1. H2 O2 Zn1 in P2$_1$2$_1$2$_1$, #19: r²SCAN + SOC energy separation of the spin-split valence bands 0.00 meV, magnitude of the conduction-band spin splitting 0.00 meV